{"formula": "Ge1 La6 Se5(010) surface", "sg": "C2/m, No. 12", "case": "19.3 Å thick film", "xc": "DFT-r2SCAN", "γ_surf [J/m^2]": 0.9}
{"formula": "S2 Se2 Sn1 Zr1", "sg": "P-1, No. 2", "case": "Al_Sn, 1 in every 4 substituted", "xc": "rev-vdW-DF2", "computed energy gap between occupied and unoccupied states [eV]": 0.000}
{"formula": "chalcopyrite-type CuPN2", "case": "Ru_Cu, doped with 10% ruthenium", "xc": "DFT-r2SCAN", "unit-cell parameter a [Å]": 4.483, "lattice constant c [Å]": 7.680, "average bond length at the dopant site (4 nearest neighbors) [Å]": 2.143, "change in average atomic volume [%]": 0.850}
{"formula": "trirutile MgBi2O6", "xc": "PBEsol+U", "computed energy gap between occupied and unoccupied states [eV]": 0.000}
{"formula": "Al1 Ir7", "sg": "Fm-3m, No. 225", "case": "Sn_Al, 1 in every 4 substituted", "xc": "PBEsol+SOC", "D(E) averaged from about 0.4 eV below to about 0.4 eV above E_F [states/eV per atom]": 0.837}
{"formula": "Ba3 Hf1 O9 Sn2", "sg": "P-3m1, No. 164", "case": "Na_Ba (site 2 of 2), 1 in every 9 substituted", "xc": "MS1", "remark": "doubtful", "net spin magnetisation per cell [Bohr magnetons]": 1}
{"formula": "Mg3 Rh4 V1(110) surface", "sg": "P4/mmm, No. 123", "case": "10.8 Å thick film", "xc": "DFT (LDA)", "E_vac − E_F [eV]": 4.3}
{"formula": "Co1 Sb1 Sc4", "sg": "C2/c, No. 15", "case": "neutral Sc_Sb, 24-atom cell, μ_i = μ_i(pure element)", "xc": "vdW-DF2", "remark": "doubtful: it includes the strain energy of another functional's geometry", "E_form [eV]": 2.4}
{"formula": "Co1 Pt4", "sg": "I4/m, No. 87", "xc": "DFT-r2SCAN", "net magnetization [μB/atom]": 0.7}
{"formula": "Mo3 Ti1", "sg": "Cmmm, No. 65", "case": "neutral Ti_Mo (next to 6 Mo and 2 Ti), 36 atoms per supercell", "xc": "HISS", "D(E) averaged from about 0.4 eV below to about 0.4 eV above E_F [states/eV per atom]": 0.609}
{"formula": "Ag2 Au5(001) surface", "sg": "C2/c, No. 15", "case": "14.9 Å thick film", "xc": "HISS", "computed energy band gap [eV]": 0.0}
{"formula": "BaAl2O4", "sg": "P6322", "case": "As substituting for O (5-fold site), 1 in 24", "xc": "DFT-PBEsol", "net spin magnetisation per cell [Bohr magnetons]": 1, "highest spin moment of any atom [Bohr magnetons]": 0.367}
{"formula": "Ce2TeSeF2", "sg": "P4mm", "xc": "SevenNet-0 (machine-learned potential)", "formation energy referenced to the P4/nmm phases of CeTeF and CeSeF [meV/atom]": 29.88}
{"formula": "Al1 Ca1 Ga1 Ir1(11-20) surface", "sg": "R3m, No. 160", "case": "4.3 Å thick film", "xc": "vdW-DF-cx", "E_vac − E_F [eV]": 2.7}
{"formula": "K2Pd3Te4", "sg": "Fmmm", "case": "(001) surface, 6.7 Å film", "xc": "r²SCAN+SOC", "electron affinity χ [eV]": 2.8}
{"formula": "FrGaSSe", "sg": "P-1", "case": "(100) surface, 5.5 Å film", "xc": "DFT-HSE06", "electron affinity χ [eV]": 2.0}